| crystal | space group | system | theory | result | experimental value |
|---|---|---|---|---|---|
| VCoNiSi₃ | R3m | - | PET-OMat-S (machine-learned potential) | enthalpy of formation -0.41 eV atom⁻¹ | - |
| orthorhombic thallium(I) iodide | - | sheet, 2 layers | HSE06@PBE | calculated min. direct gap 2.904 eV | bulk TlI (Cmcm): band gap 2.8 eV |
| LaAgZnAs₂ | P3m1 | gold incorporated on the silver sublattice (Au_Ag), 1 in 6 | PET-OMAD-S (machine-learned potential) | ΔE_sub -0.04 eV | - |
| B₂AlN₃ (100) | I4̄m2 | 6.8 Å film | GGA-PBE | average nearest-neighbor distance ⟨d_NN⟩ 1.597 Å; separation of the film's two opposite outermost atomic planes 5.610 Å; min. internuclear distance 1.504 Å | - |
| B20 NiSi | P213 | (001) surface, 8.9 Å film | GGA-PBEsol | average nearest-neighbor distance ⟨d_NN⟩ 2.310 Å; separation of the film's two opposite outermost atomic planes 7.633 Å; min. internuclear distance 2.255 Å | - |
| Mg₂PCl (112̄0) | P6̄m2 | 9.0 Å film | PBE0@PBE | calculated min. direct gap 3.368 eV | - |
| cesium tetrabromoaluminate (CsAlBr₄) | Pnma | (001) face, 10.3 Å film | HSE06@PBE | ionization potential 7.85 eV | - |
| ordered Mg₀.₇₅Zn₀.₂₅O | Cmmm | - | BLYP+D3 | calculated E_gap 3.44 eV | - |